Relaxed structures from a DFT study of an ordered monolayer of the thiol C11H22S (R-SH → RS* + H*, R = undec-10-enyl, H* on a surface anion) on bare AlN(10-10)

They can include metastable forms, forms that only their symmetry keeps from distorting, and reference structures, such as a clean host or a free molecule. Many lattices were held, and may come from another functional. Learned potentials proposed many of the starting structures, and made any amorphous part.

A slab (24 Al, 22 C, 44 H, 24 N and 2 S atoms), relaxed in rev-vdW-DF2 with the first 24 atoms held:
116
Lattice="-7.8182 1.4622 0 -0.3952 -5.8486 0 0 0 42" pbc="T T F"
N -2.651 -4.917 1
N -7.731 -1.993 1
N -4.993 -0.531 1
Al -6.907 -3.536 1.201
Al -4.17 -2.074 1.201
Al -1.432 -0.612 1.201
Al -1.557 -3.671 1.763
N -5.19 -3.458 1.84
N -2.452 -1.996 1.84
Al -6.638 -0.746 1.763
Al -3.9 0.716 1.763
N -7.532 0.928 1.84
N -1.293 -4.165 3.64
N -6.374 -1.241 3.64
N -3.636 0.221 3.64
Al -0.405 -5.829 3.68
Al -5.485 -2.905 3.68
Al -2.747 -1.443 3.68
Al -2.936 -4.384 4.512
N -6.57 -4.168 4.535
Al -0.198 -2.921 4.512
N -3.832 -2.706 4.535
N -1.094 -1.244 4.535
Al -5.279 0.003 4.512
N -2.649 -4.892 6.325
Al -6.855 -3.64 6.346
Al -4.11 -2.184 6.346
Al -1.37 -0.725 6.345
N -5.016 -0.512 6.318
N -7.749 -1.966 6.355
Al -4.313 -5.1 7.184
N -5.22 -3.428 7.235
N -2.448 -1.982 7.227
Al -1.574 -3.655 7.268
Al -6.64 -0.726 7.257
N -7.547 0.958 7.27
N -3.624 0.203 8.929
Al -2.785 -1.483 9.026
Al -0.406 -5.822 9.06
N -1.307 -4.166 9.143
Al -5.436 -2.895 9.064
N -6.358 -1.231 9.085
Al -3.075 -4.334 9.902
N -6.545 -4.213 9.924
N -3.835 -2.687 9.899
N -1.108 -1.245 9.907
Al -7.998 -1.432 9.999
Al -5.178 -0.012 9.957
H -6.704 -3.878 10.89
H -1.311 -0.939 10.872
S -3.711 0.328 11.838
S -7.375 -1.711 12.162
H -4.615 -3.211 12.285
H -1.873 -2.418 12.434
C -4.762 -4.14 12.863
H -0.325 -0.39 12.928
H -5.845 -4.302 12.988
C -0.987 -2.46 13.091
C -0.705 -1.088 13.701
H -1.216 -3.181 13.893
H -1.675 -0.671 14.035
H -2.985 -4.323 14.069
C -4.053 -4.077 14.211
H -3.762 -1.936 14.168
H -6.567 -0.013 14.57
H -4.457 -4.856 14.883
H -7.395 -3.407 14.86
C -4.148 -2.7 14.871
C -7.564 0.348 14.893
H -5.207 -2.434 15.051
C -7.835 -4.134 15.572
H -7.935 -0.391 15.631
H -1.035 -5.219 15.801
H -2.327 -3.005 15.992
H -2.842 -0.556 16.11
C -3.362 -2.652 16.181
H -5.992 -4.51 16.656
C -3.298 -1.269 16.824
C -7.02 -4.154 16.867
H -3.797 -3.374 16.898
H -6.51 -2.047 16.879
H -4.324 -0.897 17.014
C -6.959 -2.792 17.563
H -7.066 0.952 17.56
H -7.993 -2.44 17.752
H -1.477 -1.642 17.927
H -2.354 -5.014 18.017
C -2.497 -1.255 18.125
H -5.145 -3.135 18.7
H -2.954 -1.957 18.848
C -2.395 0.132 18.755
C -6.186 -2.805 18.883
H -5.72 -0.681 18.933
H -3.413 0.513 18.974
H -6.622 -3.564 19.56
C -6.177 -1.447 19.588
H -1.363 -3.624 19.82
H -7.221 -1.119 19.756
H -0.545 -0.225 19.826
C -1.558 0.171 20.033
C -1.834 -4.257 20.599
H -2.84 -3.833 20.772
H -4.357 -1.599 20.786
H -1.997 -0.503 20.793
C -5.444 -1.466 20.939
H -5.788 -2.355 21.502
H -7.877 -3.235 21.84
C -5.706 -0.242 21.763
C -1.025 -4.175 21.857
H -6.768 -0.014 21.935
H -3.706 0.353 22.17
C -4.774 0.549 22.302
H -5.437 -4.435 22.915
C -1.391 -3.526 22.966
H -2.348 -2.997 23.028
H -0.752 -3.495 23.85

A slab (24 Al, 22 C, 44 H, 24 N and 2 S atoms), relaxed in rev-vdW-DF2 with the first 24 atoms held:
116
Lattice="8.2133 4.3864 0 -2.3426 4.3864 0 0 0 42" pbc="T T F"
N 0.482 2.393 1
N 3.22 3.856 1
N 5.958 5.318 1
Al 1.306 0.851 1.201
Al 4.044 2.313 1.201
Al 6.782 3.775 1.201
Al -1.162 2.178 1.763
Al 1.576 3.64 1.763
N -2.057 3.853 1.84
Al 4.313 5.102 1.763
N 0.681 5.315 1.84
N 3.419 6.777 1.84
N -0.898 1.683 3.64
N 1.839 3.146 3.64
N 4.577 4.608 3.64
Al -0.01 0.019 3.68
Al 2.728 1.481 3.68
Al 5.466 2.944 3.68
Al 0.197 2.927 4.512
Al 2.935 4.389 4.512
N -0.699 4.605 4.535
Al 5.672 5.851 4.512
N 2.039 6.067 4.535
N 4.776 7.529 4.535
Al 1.357 0.742 6.337
Al 4.114 2.202 6.346
N 0.45 2.406 6.317
N 3.228 3.883 6.32
Al 6.837 3.665 6.355
N 5.946 5.347 6.36
Al 1.566 3.661 7.169
N 0.661 5.323 7.204
Al -1.171 2.207 7.262
N -2.071 3.887 7.274
Al 4.296 5.12 7.277
N 3.415 6.809 7.259
N 1.848 3.109 8.917
Al 0.457 5.876 9.012
Al -0.02 0.038 9.057
N -0.882 1.717 9.12
N 4.567 4.59 9.115
Al 3.069 7.273 9.092
Al 0.285 2.99 9.917
Al 2.833 4.386 9.918
N -0.691 4.607 9.918
N 2.036 6.02 9.895
N 4.776 7.525 9.918
Al 5.657 5.845 10.01
H -0.785 4.946 10.889
H 4.594 7.828 10.888
S 1.727 3.233 11.829
S 5.963 5.326 12.201
H 1.165 5.535 12.184
H 6.102 7.764 12.363
C 1.21 4.665 12.858
C 5.77 6.957 13.04
H 4.697 7.124 13.231
H 0.205 4.469 13.264
H 3.244 4.902 13.541
H 4.471 2.685 13.923
C 2.223 4.913 13.97
H -0.577 2.527 14.129
H 0.637 0.452 14.255
C 6.56 7.06 14.339
H 2.185 4.089 14.708
C 1.974 6.256 14.657
H 3.256 1.938 14.968
C -1.89 4.037 14.998
H 6.267 6.247 15.029
H 7.596 4.129 15.264
H 3.932 6.378 15.577
H 5.205 4.251 15.773
C 2.87 6.482 15.873
H 0.04 4.19 15.969
H 1.272 2.061 16.081
C -1.03 4.293 16.235
C 4.996 3.461 16.521
H 2.688 5.684 16.62
C 1.07 1.285 16.846
H 3.925 3.573 16.782
H -1.227 3.511 16.994
H -0.003 1.389 17.098
H 4.573 7.953 17.522
H 5.872 5.852 17.607
C 5.844 3.7 17.769
H 0.642 5.83 17.845
H 1.926 3.721 17.882
C 1.913 1.571 18.089
C 5.63 5.087 18.371
H 3.269 7.314 18.527
H 4.556 5.225 18.597
C 1.683 2.969 18.658
H 0.607 3.104 18.874
H -0.653 5.202 18.868
H 6.494 7.485 19.332
H 7.526 5.194 19.419
H 2.51 5.396 19.593
C 6.452 5.358 19.631
H 3.569 3.119 19.72
C 2.492 3.272 19.92
C 6.256 6.784 20.16
H 6.186 4.628 20.419
C 2.268 4.702 20.425
H 5.194 6.956 20.41
H 2.228 2.552 20.718
H 1.199 4.858 20.653
H -0.041 2.43 21.266
C -1.097 2.727 21.343
H 4.164 4.795 21.563
C 3.099 5.06 21.619
C -1.516 3.343 22.452
H 5.654 8.038 22.574
C 2.642 5.666 22.719
H 1.588 5.945 22.821
H -0.833 3.567 23.274
H 3.302 5.91 23.554

A slab (24 Al, 22 C, 44 H, 24 N and 2 S atoms), relaxed in rev-vdW-DF2 with the first 24 atoms held:
116
Lattice="8.2133 4.3864 0 -2.3426 4.3864 0 0 0 42" pbc="T T F"
N 0.482 2.393 1
N 3.22 3.856 1
N 5.958 5.318 1
Al 1.306 0.851 1.201
Al 4.044 2.313 1.201
Al 6.782 3.775 1.201
Al -1.162 2.178 1.763
Al 1.576 3.64 1.763
N -2.057 3.853 1.84
Al 4.313 5.102 1.763
N 0.681 5.315 1.84
N 3.419 6.777 1.84
N -0.898 1.683 3.64
N 1.839 3.146 3.64
N 4.577 4.608 3.64
Al -0.01 0.019 3.68
Al 2.728 1.481 3.68
Al 5.466 2.944 3.68
Al 0.197 2.927 4.512
Al 2.935 4.389 4.512
N -0.699 4.605 4.535
Al 5.672 5.851 4.512
N 2.039 6.067 4.535
N 4.776 7.529 4.535
Al 1.369 0.743 6.348
Al 4.1 2.197 6.349
Al 6.84 3.667 6.338
N 3.196 3.871 6.328
N 5.957 5.346 6.322
N 0.469 2.42 6.353
N -2.071 3.877 7.248
Al 4.3 5.128 7.192
Al 7.034 6.585 7.247
N 3.417 6.803 7.219
Al 1.565 3.668 7.265
N 0.657 5.34 7.253
Al -0.005 0.024 9.032
N 4.598 4.591 8.964
Al 3.09 7.285 9.043
Al 2.796 1.495 9.087
N 1.86 3.149 9.114
N 7.299 6.062 9.082
Al 2.959 4.5 9.861
N -0.682 4.589 9.881
Al 5.626 5.827 9.934
N 2.062 6.055 9.904
N 4.797 7.512 9.883
Al 0.197 2.929 9.977
H -0.885 4.91 10.849
H 4.541 7.788 10.848
S 4.928 4.698 11.811
S 0.16 2.144 12.092
H 2.37 3.037 12.61
H 1.15 5.171 12.72
H 5.536 7.469 12.946
C 1.388 3.044 13.116
C 5.419 5.365 13.447
H 6.5 5.171 13.49
C 1.006 4.457 13.554
H -0.068 4.483 13.817
C 5.164 6.83 13.769
H 4.082 7.026 13.873
H 1.496 2.407 14.008
H 4.938 4.712 14.193
H 2.925 4.789 14.488
H 4.114 2.627 14.555
H 0.141 0.548 14.771
C 1.858 4.861 14.763
H -1.207 2.612 14.866
C 5.93 7.177 15.054
C 1.584 6.249 15.334
H 2.857 1.949 15.598
H 1.704 4.113 15.566
C 5.748 8.601 15.571
H 7.024 4.395 15.804
H 5.646 6.467 15.855
H 3.499 6.444 16.328
H 4.756 4.318 16.437
H 0.796 2.264 16.632
H -0.551 4.338 16.574
C 2.426 6.545 16.575
C -1.621 4.493 16.814
C 4.515 3.536 17.182
H 2.221 5.77 17.341
C 0.526 1.505 17.393
H 3.436 3.65 17.397
H -0.548 1.666 17.606
H -1.863 3.745 17.595
H 6.392 3.646 18.26
H 5.389 5.949 18.325
H 2.408 1.581 18.47
C 5.313 3.788 18.461
H 1.473 3.907 18.556
C 1.331 1.745 18.67
C 5.081 5.175 19.055
H 5.041 3.019 19.212
H 3.998 5.328 19.222
C 1.121 3.134 19.267
H 1.043 0.981 19.419
H 0.038 3.314 19.398
H 6.91 5.261 20.247
C 5.821 5.398 20.38
H 2.913 3.179 20.518
C 1.821 3.323 20.618
H 4.498 7.083 20.899
C 5.534 6.736 20.994
H 5.5 4.604 21.085
H 0.492 4.999 21.154
H 1.472 2.517 21.297
C 1.526 4.649 21.255
C 6.412 7.502 21.645
H -0.761 2.807 21.78
C 2.397 5.4 21.932
H -2.093 4.071 22.089
H 3.435 5.089 22.074
H 2.1 6.347 22.392

A slab (16 Al, 11 C, 22 H, 16 N and 1 S atoms), relaxed in rev-vdW-DF2 with the first 16 atoms held:
66
Lattice="-5.0804 2.9243 0 -0.3952 -5.8486 0 0 0 42" pbc="T T F"
N -4.994 -0.531 1
N -2.256 0.931 1
Al -4.17 -2.074 1.201
Al -1.432 -0.612 1.201
Al -1.557 -3.671 1.763
N -2.452 -1.996 1.84
Al -3.9 0.716 1.763
N -4.794 2.39 1.84
N -1.293 -4.165 3.64
N -3.636 0.221 3.64
Al -0.405 -5.829 3.68
Al -2.747 -1.443 3.68
Al -2.936 -4.384 4.512
Al -0.198 -2.921 4.512
N -3.832 -2.706 4.535
N -1.094 -1.244 4.535
Al -4.11 -2.178 6.342
N -5.017 -0.507 6.329
N -2.258 0.953 6.333
Al -1.373 -0.73 6.353
N -2.466 -2 7.232
Al -3.92 0.754 7.191
Al -1.564 -3.66 7.266
N -4.807 2.443 7.253
N -3.639 0.184 8.938
Al -2.701 -1.461 9.037
Al -0.045 0 9.089
N -1.29 -4.153 9.172
N -3.806 -2.756 9.923
N -1.12 -1.216 9.907
Al -5.264 0.154 9.9
Al -2.603 1.37 9.936
H -3.946 -2.418 10.888
S -3.758 0.301 11.844
H -4.872 2.394 12.36
H -1.561 -2.173 12.568
C -4.654 1.477 12.934
C -0.88 -2.056 13.434
H -0.691 -3.065 13.845
H -3.982 1.725 13.772
H -3.579 -1.783 14.067
H -1.695 -0.163 14.087
C -1.554 -1.184 14.494
C -2.905 -1.736 14.943
H -2.776 -2.778 15.298
H -0.883 -1.083 15.369
H -0.52 -4.43 15.62
H -3.681 0.14 15.692
C -3.563 -0.905 16.044
C -4.92 -1.446 16.492
H -4.798 -2.486 16.855
H -2.885 -0.851 16.919
H -2.573 -4.044 17.237
H -0.623 -2.49 17.245
C -0.492 -3.534 17.592
C -1.835 -4.096 18.059
H -1.32 0.676 18.289
H -4.881 -0.546 18.455
H -2.591 -2.318 19.071
C -2.398 -3.383 19.296
C -3.248 1.817 19.819
H -4.911 -2.336 19.885
H -3.173 0.737 20.012
H -1.621 -3.402 20.088
C -4.405 2.439 20.057
H -0.198 -1.018 20.441

A slab (16 Al, 11 C, 22 H, 16 N and 1 S atoms), relaxed in rev-vdW-DF2 with the first 16 atoms held:
66
Lattice="5.4756 2.9243 0 -2.3426 4.3864 0 0 0 42" pbc="T T F"
N 0.482 2.393 1
N 3.22 3.856 1
Al 1.306 0.851 1.201
Al 4.044 2.313 1.201
Al -1.162 2.178 1.763
Al 1.576 3.64 1.763
N -2.057 3.853 1.84
N 0.681 5.315 1.84
N -0.898 1.683 3.64
N 1.839 3.146 3.64
Al -0.01 0.019 3.68
Al 2.728 1.481 3.68
Al 0.197 2.927 4.512
Al 2.935 4.389 4.512
N -0.699 4.605 4.535
N 2.039 6.067 4.535
Al 1.376 0.741 6.35
Al 4.093 2.2 6.347
N 0.489 2.424 6.332
N 3.185 3.869 6.332
Al -1.176 2.201 7.176
N 3.403 6.791 7.21
Al 1.558 3.664 7.283
N 0.671 5.351 7.278
N 4.586 4.582 8.934
Al -2.292 4.412 9.019
Al 2.677 1.432 9.115
N 1.832 3.143 9.177
Al 0.069 2.949 9.916
Al 3.001 4.431 9.905
N -0.718 4.578 9.928
N 2.053 6.061 9.896
H 1.956 6.4 10.865
S 4.354 4.564 11.848
H 1.404 5.108 12.46
H 3.393 6.639 12.635
C 3.441 5.615 13.041
C 2.047 5.077 13.362
H 2.112 4.012 13.652
H 1.665 1.235 13.851
H -1.423 2.726 13.958
H 3.755 2.569 14.221
C 1.382 5.881 14.482
C -0.06 5.457 14.758
H -0.086 4.366 14.951
H -0.405 1.472 15.439
H 1.979 5.775 15.409
H 1.669 2.894 15.758
C 1.676 1.803 15.954
C 0.263 1.343 16.312
H 0.277 0.254 16.519
H 2.334 1.658 16.833
H 3.061 4.633 17.098
H -0.35 3.165 17.315
C -0.313 2.078 17.521
C 3.778 4.503 17.931
H 3.829 3.413 18.114
H 0.379 1.964 18.378
H 3.043 6.272 18.96
H 2.925 1.702 19.218
C 3.226 5.205 19.184
C 0.75 5.097 19.646
C 1.973 4.564 19.702
H -0.128 4.569 20.025
H 4.003 5.172 19.972
H 2.095 3.565 20.14

A slab (16 Al, 11 C, 22 H, 16 N and 1 S atoms), relaxed in rev-vdW-DF2 with the first 16 atoms held:
66
Lattice="5.4756 2.9243 0 -2.3426 4.3864 0 0 0 42" pbc="T T F"
N 0.482 2.393 1
N 3.22 3.856 1
Al 1.306 0.851 1.201
Al 4.044 2.313 1.201
Al -1.162 2.178 1.763
Al 1.576 3.64 1.763
N -2.057 3.853 1.84
N 0.681 5.315 1.84
N -0.898 1.683 3.64
N 1.839 3.146 3.64
Al -0.01 0.019 3.68
Al 2.728 1.481 3.68
Al 0.197 2.927 4.512
Al 2.935 4.389 4.512
N -0.699 4.605 4.535
N 2.039 6.067 4.535
Al 1.364 0.74 6.347
N 0.468 2.414 6.328
N 3.208 3.88 6.338
Al 4.105 2.199 6.351
Al -1.17 2.21 7.23
Al 1.553 3.66 7.221
N -2.065 3.885 7.247
N 0.661 5.336 7.241
N 1.836 3.123 9.039
N -0.886 1.683 9.058
Al 5.436 2.911 9.079
Al 0.434 5.867 9.07
Al 2.875 4.479 9.743
N -0.689 4.588 9.887
N 2.046 6.051 9.915
Al 0.209 2.927 9.984
H -0.857 4.903 10.859
S 0.627 2.457 12.138
H -1.633 3.429 12.132
C -0.955 3.038 12.909
H 3.578 4.008 13.065
H 1.816 5.723 13.426
H -0.697 3.889 13.558
C 3.791 4.887 13.705
C 2.484 5.455 14.269
H 4.439 4.521 14.524
H 1.503 3.572 14.688
H 2.701 6.403 14.799
H -0.177 5.469 14.941
C 1.746 4.512 15.218
C 0.47 5.141 15.78
H 2.416 4.228 16.054
H -0.574 3.281 16.172
H 3.072 1.682 16.329
H 0.092 0.767 16.416
C -0.319 4.217 16.706
C 0.756 0.48 17.256
H 0.328 3.916 17.554
H 2.723 6.016 17.712
H 1.033 1.423 17.761
H 3.622 3.692 18.176
C 3.118 6.907 18.236
C 4.314 3.268 18.927
H -1.661 3.603 19.009
H 1.586 3.094 19.447
H 4.751 4.134 19.463
C 3.548 2.424 19.902
C 2.22 2.438 20.052
H 1.806 6.146 20.538
H 1.719 1.811 20.794

A slab (40 Al, 22 C, 44 H, 40 N and 2 S atoms), relaxed in rev-vdW-DF2 with the first 40 atoms held:
148
Lattice="-1.9475 10.235 0 -7.8182 1.4622 0 0 0 42" pbc="T T F"
N -2.256 0.931 1
N -7.336 3.856 1
N -4.598 5.318 1
N -1.861 6.78 1
N -6.941 9.704 1
Al -6.512 2.313 1.201
Al -3.774 3.775 1.201
Al -1.037 5.237 1.201
Al -6.117 8.161 1.201
Al -3.379 9.623 1.201
Al -1.162 2.178 1.763
N -4.794 2.39 1.84
N -2.057 3.852 1.84
Al -6.243 5.102 1.763
Al -3.505 6.564 1.763
N -7.137 6.777 1.84
N -4.399 8.239 1.84
Al -8.585 9.489 1.763
Al -5.847 10.951 1.763
N -9.48 11.163 1.84
N -0.898 1.683 3.64
N -5.979 4.608 3.64
N -3.241 6.07 3.64
N -8.321 8.994 3.64
N -5.583 10.456 3.64
Al -0.01 0.019 3.68
Al -5.09 2.944 3.68
Al -2.352 4.406 3.68
Al -7.433 7.33 3.68
Al -4.695 8.792 3.68
Al -2.541 1.465 4.512
N -6.175 1.681 4.535
N -3.437 3.143 4.535
Al -7.621 4.389 4.512
Al -4.884 5.851 4.512
N -8.517 6.067 4.535
Al -2.146 7.314 4.512
N -5.78 7.529 4.535
N -3.042 8.991 4.535
Al -7.226 10.238 4.512
N -2.265 0.945 6.315
Al -3.711 3.667 6.341
N -4.611 5.337 6.319
N -1.847 6.805 6.334
Al -6.072 8.058 6.344
Al -3.313 9.505 6.349
N -6.981 9.725 6.332
Al -6.457 2.196 6.361
N -7.348 3.886 6.365
Al -8.786 6.581 6.358
Al -3.927 0.748 7.177
Al -1.19 2.172 7.24
N -4.8 2.435 7.236
N -2.066 3.853 7.238
Al -6.238 5.147 7.237
Al -3.504 6.589 7.183
N -4.42 8.243 7.208
N -7.147 6.819 7.279
Al -8.607 9.523 7.289
N -9.503 11.195 7.258
N -3.2 6.041 8.945
N -5.599 10.426 8.924
Al -4.652 8.802 9.007
N -0.941 1.644 9.11
Al -5.118 2.902 9.063
Al -2.288 4.389 9.053
N -5.923 4.624 9.099
Al -7.477 7.309 9.122
Al -1.946 10.202 9.146
N -8.332 8.999 9.196
Al -7.664 4.46 9.725
Al -2.625 1.371 9.928
N -6.18 1.706 9.908
N -3.412 3.101 9.91
Al -4.79 5.903 9.901
N -8.501 6.022 9.931
Al -2.278 7.371 9.915
N -5.76 7.517 9.898
N -3.085 8.987 9.915
Al -7.211 10.38 9.904
H -3.556 3.424 10.881
H -5.854 7.865 10.864
S -3.51 5.975 11.864
S -5.69 10.591 11.861
H -4.997 2.408 12.176
H -6.395 5.947 12.23
H -8.495 10.707 12.401
H -4.766 7.911 12.621
C -4.747 1.558 12.831
C -4.609 6.893 13.017
C -5.928 6.148 13.217
H -7.23 2.683 13.338
H -0.862 4.431 13.273
C -7.98 11.116 13.292
H -2.895 9.479 13.425
H -7.157 7.889 13.581
H -4.135 1.91 13.678
H -5.726 5.157 13.665
H -7.74 10.259 13.949
C -7.009 1.821 14
H -4.066 6.997 13.969
C -6.943 6.916 14.066
C -8.251 6.144 14.263
C -2.439 9.87 14.356
H -1.814 1.349 14.455
H -3.269 4.43 14.47
H -1.745 6.382 14.542
H -5.238 9.603 14.633
H -8.032 5.183 14.77
H -6.547 2.238 14.916
H -2.196 8.988 14.982
C -1.508 0.5 15.099
C -1.464 5.457 15.085
H -6.499 7.154 15.053
C -2.723 4.647 15.409
C -4.692 9.944 15.533
H -2.423 3.665 15.825
H -5.473 4.305 15.85
H -4.049 1.397 15.925
H -1.026 0.955 15.987
H -3.954 6.334 16.009
H -8.816 7.257 16.032
H -7.42 9.553 16.048
H -4.362 9.025 16.059
C -3.649 5.347 16.407
C -5.637 10.724 16.446
C -4.894 4.536 16.765
C -6.837 9.904 16.92
H -4.584 3.561 17.187
H -3.127 0.852 17.33
H -3.083 5.565 17.333
H -6.181 6.199 17.332
H -6.184 1.362 17.351
H -6.478 8.992 17.437
H -8.556 5.679 17.634
C -5.808 5.255 17.771
H -2.671 9.732 17.78
C -7.763 10.688 17.861
C -8.251 4.734 18.092
C -6.961 4.411 18.223
C -2.389 8.783 18.245
H -1.229 2.61 18.441
C -8.926 9.882 18.353
H -3.2 8.155 18.622
H -6.697 3.453 18.691
H -5.195 5.534 18.652
H -7.162 11.032 18.728
H -8.679 8.923 18.829

A slab (40 Al, 22 C, 44 H, 40 N and 2 S atoms), relaxed in rev-vdW-DF2 with the first 40 atoms held:
148
Lattice="-13.2937 -1.4621 0 -0.3952 -5.8486 0 0 0 42" pbc="T T F"
N -5.389 -6.379 1
N -13.207 -4.917 1
N -2.651 -4.917 1
N -10.469 -3.455 1
N -7.731 -1.993 1
Al -12.383 -6.46 1.201
Al -9.645 -4.998 1.201
Al -6.907 -3.536 1.201
Al -4.17 -2.074 1.201
Al -1.432 -0.612 1.201
N -10.665 -6.383 1.84
Al -4.295 -5.133 1.763
N -7.927 -4.92 1.84
Al -12.113 -3.671 1.763
Al -1.557 -3.671 1.763
N -5.19 -3.458 1.84
Al -9.376 -2.209 1.763
N -13.008 -1.996 1.84
N -2.452 -1.996 1.84
Al -6.638 -0.747 1.763
N -4.031 -5.627 3.64
N -11.849 -4.165 3.64
N -1.293 -4.165 3.64
N -9.112 -2.703 3.64
N -6.374 -1.241 3.64
Al -10.961 -5.829 3.68
Al -0.405 -5.829 3.68
Al -8.223 -4.367 3.68
Al -5.485 -2.905 3.68
Al -2.747 -1.443 3.68
N -12.045 -7.092 4.535
Al -5.674 -5.846 4.512
N -9.308 -5.63 4.535
Al -2.936 -4.384 4.512
N -6.57 -4.168 4.535
Al -10.754 -2.921 4.512
Al -0.198 -2.921 4.512
N -3.832 -2.706 4.535
Al -8.017 -1.459 4.512
N -1.094 -1.244 4.535
Al -12.311 -6.574 6.345
N -5.396 -6.363 6.324
Al -9.585 -5.109 6.342
N -13.22 -4.899 6.325
N -10.47 -3.425 6.324
N -7.754 -1.979 6.329
Al -1.381 -0.713 6.346
N -2.669 -4.885 6.366
Al -6.847 -3.648 6.357
Al -4.113 -2.198 6.357
Al -7.054 -6.568 7.202
N -10.657 -6.373 7.229
Al -4.337 -5.119 7.248
N -7.962 -4.887 7.248
Al -12.122 -3.633 7.182
Al -1.558 -3.628 7.237
N -5.198 -3.447 7.239
N -13.035 -1.962 7.233
Al -9.378 -2.2 7.268
N -2.457 -1.958 7.259
N -11.809 -4.175 8.933
N -6.368 -1.275 8.946
Al -13.644 -7.276 9.049
Al -10.967 -5.871 9.031
N -4.057 -5.658 9.133
Al -8.175 -4.363 9.089
N -1.265 -4.151 9.119
Al -5.485 -2.951 9.105
Al -2.788 -1.48 9.087
N -9.125 -2.71 9.166
Al -3.02 -4.253 9.721
N -12.054 -7.052 9.898
Al -5.821 -5.831 9.93
N -9.293 -5.675 9.912
Al -13.366 -4.363 9.922
N -6.571 -4.185 9.914
Al -10.879 -2.843 9.891
N -3.84 -2.701 9.93
N -1.066 -1.275 9.892
Al -7.924 -1.468 9.951
H -9.476 -5.364 10.878
H -1.212 -0.959 10.86
S -11.963 -3.946 11.877
S -6.556 -1.229 11.888
H -12.669 -1.651 12.041
H -3.106 -5.558 12.164
H -1.571 -4.622 12.227
H -7.855 -4.889 12.417
H -1.383 -1.83 12.607
H -9.837 -6.471 12.692
H -3.277 -2.996 12.674
C -2.423 -4.99 12.839
C -12.665 -2.487 12.762
C -7.767 -5.842 12.971
H -5.265 -4.233 13.112
C -3.176 -3.792 13.435
C -0.743 -1.333 13.359
C -9.115 -6.313 13.519
H -11.947 -2.23 13.558
H -7.07 -5.667 13.806
C -1.88 -5.954 13.907
H -9.728 -4.3 14.009
C -4.574 -4.108 13.968
H -8.601 -1.445 14.017
H -11.777 -5.712 14.193
H -0.617 -2.076 14.163
H -2.56 -3.377 14.256
H -5.071 -2.035 14.341
C -9.684 -5.291 14.505
H -4.575 -5.064 14.528
H -2.328 -0.457 14.529
H -1.21 -5.388 14.582
H -7.228 -3.174 14.644
C -5.082 -2.998 14.889
C -11.075 -5.624 15.043
H -8.979 -5.175 15.351
H -11.485 -3.559 15.468
C -6.479 -3.25 15.453
H -11.058 -6.606 15.555
H -0.368 -3.471 15.636
H -4.37 -2.881 15.73
H -6.536 -4.29 15.83
C -11.567 -4.532 15.993
H -6.836 -1.246 16.242
C -13.002 -4.694 16.493
H -13.27 -2.556 16.535
H -2.274 -2.088 16.53
C -6.836 -2.294 16.599
H -10.882 -4.453 16.859
H -13.077 -5.559 17.18
C -0.215 -1.962 17.181
H -9.37 -6.514 17.348
C -8.141 -2.613 17.263
H -4.419 -4.579 17.359
H -6.026 -2.357 17.353
H -2.238 -5.627 17.499
H -8.297 -3.671 17.517
C -1.714 -1.947 17.475
C -9.091 -1.729 17.576
C -4.82 -5.414 17.943
H -12.945 -3.263 18.119
H -1.987 -2.798 18.127
H -10.016 -2.028 18.075
C -2.157 -0.63 18.131
H -5.892 -5.4 18.156
C -3.632 -0.547 18.38
H -4.069 -1.368 18.965
H -1.617 -0.525 19.092
